formula  symmetry  system  theory  remark  result  observed
ordered Si$_{0.5}$Ge$_{0.375}$Sn$_{0.125}$  P3m1  neutral V$_{\mathrm{Si}}$ defect (next to 4 Si), 32-atom cell  vdW-DF-cx  -  density of states N(E) averaged over approximately E$_{F}$ ± 0.4 eV 0.150 states/eV per atom  -
FeW$_{3}$  Fm$\bar{3}$m  -  MACE-MPA-0 (machine-learned potential)  -  Voigt–Reuss–Hill shear modulus 99.27 GPa; isotropic Young's modulus in the Voigt–Reuss–Hill (VRH) scheme 265.8 GPa; maximum phonon frequency at Γ (simulation cell) 215.7 cm^-1; ΔE$_{mix}$ vs. Im$\bar{3}$m W and Im$\bar{3}$m Fe 162.2 meV/atom; Poisson's ratio (Voigt–Reuss–Hill average) 0.339; longitudinal wave speed c$_{L}$ in a polycrystal 4.925 km/s  -
SrPdPt  Imma  -  DFT (PBEsol)  -  heat of formation -0.7 eV atom⁻¹  -
wurtzite AlN  P63mc  (10-10) surface, 16.2 Å film  DFT (PBE)  -  ionization energy 5.7 eV  AlN (P63mc): ionisation energy 9.5 eV (air-exposed epitaxial film, unchanged after sputter and anneal, synchrotron ARUPS)
ordered Hf$_{0.75}$Ti$_{0.25}$C  Pm$\bar{3}$m  B$_{\mathrm{C}}$ defect (next to 4 Hf and 2 Ti), 1 in 16  DFT (PBEsol)  -  density of states N(E) averaged over approximately E$_{F}$ ± 0.4 eV 0.171 states/eV per atom  -
In$_{2}$GaAlP$_{4}$(010)  Cm  4.0 Å film  DFT (r2SCAN)  -  electron affinity 3.6 eV  -
Sr$_{4}$Zr$_{3}$TiO$_{12}$  Im$\bar{3}$m  -  DFT-LDA  doubtful: it includes the strain energy of another functional's geometry  heat of formation -3.6 eV atom⁻¹  -
Cd2AlGa3Se8  C2  -  PET-OMat-S+D3(BJ) (machine-learned potential)  -  heat of formation -0.6 eV atom⁻¹  -
ordered ScAs$_{0.25}$P$_{0.75}$  Pm$\bar{3}$m  -  DFT-LDA  -  transverse wave speed c$_{T}$ in a polycrystalline solid 4.144 km/s; elastic Debye temperature θ$_{D}$ 521.4 K  -
GaBSb$_{2}$(11$\bar{2}$0)  R3m  8.0 Å film  DFT (PBEsol)  -  calculated smallest direct gap 0.668 eV  -
MnFeB$_{2}$(010)  Pmc2$_{1}$  12.1 Å film  DFT (PBEsol)  -  net magnetic moment μ 0.8 μB per atom  -
Nb3Al8  C2/m  (110) surface, 10.6 Å film  PET-OMat-S (machine-learned potential)  -  surface energy 1.9 J m⁻²  -
SnSSe  -  sheet  LAK  doubtful  ionization energy 6.4 eV  -
ScNbCo$_{2}$Sb$_{2}$(11$\bar{2}$0)  R3m  6.3 Å film  DFT-LDA  -  WF 4.4 eV  -
NbC(11$\bar{2}$0)  P6$_{3}$/mmc  6.2 Å film  DFT (PBEsol)  -  surface energy 3.3 J m⁻²  NbC (Fm-3m): mean surface energy 2.35 J/m²
CdSnGe2Te2  R3m  neutral Ge vacancy (next to 1 Cd and 3 Ge), 24-atom cell, from the pure elements  PET-OMAD-S (machine-learned potential)  doubtful: it includes the strain energy of another functional's geometry  E$_{form}$ 1.4 eV  -
IrO$_{2}$  -  (100) film, about 11 Å thick  DFT (PBEsol)  -  density of states N(E) averaged over approximately E$_{F}$ ± 0.2 eV 0.784 states/eV per atom  -
MgCNi$_{3}$  Pm$\bar{3}$m  neutral V$_{\mathrm{Mg}}$ defect, 35-atom cell  DFT (r2SCAN)  doubtful  density of states N(E) averaged over approximately E$_{F}$ ± 0.4 eV 0.634 states/eV per atom; degree of spin polarisation around E$_{F}$ -14.66 %  -
WGeSi  I4mm  Sn$_{\mathrm{Ge}}$ defect, 1 in 9  DFT (r2SCAN)  -  density of states N(E) averaged over approximately E$_{F}$ ± 0.4 eV 0.153 states/eV per atom  -
geikielite (MgTiO3)  R-3  (0001) surface, 13.9 Å film  DFT-LDA  -  electron affinity 2.5 eV  -
ScInAlN$_{3}$  P3m1  -  PET-OMAD-S (machine-learned potential)  -  atomic volume 11 Å3/atom  -
cubic BP  -  Be$_{\mathrm{B}}$ defect, 1 in 27  DFT (PBE)  doubtful: the moment doesn't fit the electron count, so bands are partly filled on this k-mesh  total spin magnetic moment of the cell 0.653 μ_B; maximum site-projected spin moment 0.023 μ_B  -
Hf$_{3}$N$_{4}$  I4$_{1}$/amd  Bi$_{\mathrm{Hf}}$ defect (4-fold site), 1 in 12  DFT (PBEsol)  -  ΔE$_{sub}$ 6.0 eV  -
Ta$_{2}$O$_{5}$  Cmmm  Nb$_{\mathrm{Ta}}$ defect, 1 in 8  LAK  doubtful: it includes the strain energy of another functional's geometry  ΔE$_{sub}$ 1.5 eV  -
HfWO$_{4}$(100)  P2$_{1}$  9.9 Å film  DFT (PBE)  -  surface energy 1.1 J m⁻²  -
ThTe$_{2}$I$_{2}$  C2/m  sheet, 2 layers  rVV10  -  cleaving energy 0.3 J m⁻²  -
Ta$_{2}$Mo(001)  Fmmm  13.6 Å film  DFT (PBEsol)  -  density of states N(E) averaged over approximately E$_{F}$ ± 0.2 eV 0.982 states/eV per atom  -
HfZrSe$_{2}$Te$_{2}$  P2/m  sheet, 2 layers  DFT-LDA  -  density of states N(E) averaged over approximately E$_{F}$ ± 0.2 eV 0.203 states/eV per atom  -
ordered Mg$_{0.5}$Zn$_{0.5}$O(110)  P4/mmm  6.4 Å film  HSE06@PBE  -  calculated bandgap 2.9 eV  Mg0.5Zn0.5O (alloy): band gap 4.5 eV (film, metastable solid solution)
orthorhombic FeTe$_{2}$(010)  -  12.3 Å film  DFT (PBE)  doubtful  density of states N(E) averaged over approximately E$_{F}$ ± 0.2 eV 0.662 states/eV per atom  -
Bi$_{3}$SbAs$_{2}$Se$_{3}$Te$_{6}$  -  sheet  PET-OMAD-S (machine-learned potential)  -  heat of formation -0.1 eV atom⁻¹  -
zinc-blende InSb  -  neutral V$_{\mathrm{Sb}}$ defect, 32-atom cell  LAK  -  calculated width of the largest electronic gap close to E$_{F}$ 0.484 eV; calculated E$_{gap}$ (HOMO-LUMO) 0.000 eV  undoped InSb (zincblende, F-43m): band gap 0.17 eV (300 K)